1. tetragonal B2Fe2Ni (space group P4/mbm, tetragonal), Al at the Fe position, 1 out of 16: DFT-HSE06 (remark: doubtful: it includes the strain energy of another functional's geometry) substitution energy -0.08 eV
2. monoclinic ordered W0.5Mo0.5S1.5Se0.5 (space group P2/m, monoclinic), nanosheet, 1L: TM mean electron effective mass 0.43 electron masses
3. monoclinic ordered Sn3.5Ge0.5Si3C (space group Pm, monoclinic): SevenNet-l3i5 (machine-learned potential) bulk modulus 56 GPa
4. tetragonal P2ScTi2Zr (space group I4mm, tetragonal), B at the P position (next to 4 Sc, 4 Ti and 1 Zr), 1 out of 10: DFT-HSE06 density of states within about 0.4 eV of the Fermi level 0.583 states/eV per atom
5. monoclinic Ag2GeS3 (space group Cc, monoclinic): DFT-PBEsol formation energy -0.23 eV per atom [lab value: Ag2GeS3 (Cmc21): formation enthalpy -198 kJ/mol, or -0.342 eV/atom (298 K, EMF)]
6. rhombohedral Ba2Mg17 (space group R-3m, rhombohedral), neutral Ba vacancy, 38-site supercell: r²SCAN+SOC density of states within about 0.4 eV of the Fermi level 0.483 states/eV per atom
7. triclinic CdHg5Te6 (space group P1, triclinic), neutral Hg antisite on the Te site (site 6 of 6), 24-site supercell: M06 calculated widest gap near the Fermi level 0.786 eV, calculated gap between filled and empty levels 0.786 eV
8. tetragonal As2Ba4O (space group I4mm, tetragonal): DFT-HSE06 calculated band gap 1.30 eV
9. HgP2 (space group P63/mmc), (11-20) surface, 9.9 Å film: TM work function 4.94 eV
10. orthorhombic ordered Cd0.2Hg0.2Zn0.6Se (space group Imm2, orthorhombic), (100) surface plane, thickness t = 6.2 Å: DFT-PBEsol surface energy 0.37 J/m²
11. tetragonal RuTi2W (space group P4/mmm, tetragonal), neutral Ru antisite on the W site, 32-atom cell, chemical potentials of the pure elements: PET-MAD-S 1.6 (machine-learned potential) formation energy -1.46 eV
12. Be3N2 (space group P63/mmc), (10-10) surface, 4.9 Å film: PET-OMat-S (machine-learned potential) surface energy 1.58 J/m²
13. orthorhombic ordered Ba0.5Sr0.5O (space group Cmmm, orthorhombic): WC (remark: doubtful: it includes the strain energy of another functional's geometry) formation energy -2.56 eV per atom
14. monoclinic AsS2 (space group C2, monoclinic), nanosheet, 1L: mTASK electron affinity 2.59 eV
15. LaMnSiN (space group P4/nmm), Fe substituting for Mn, 1 in 8: DFT-r2SCAN substitution energy -0.25 eV
16. CoCu5Sn6 (space group R-3): BEEF-vdW (remark: doubtful: it includes the strain energy of another functional's geometry) formation energy 0.03 eV per atom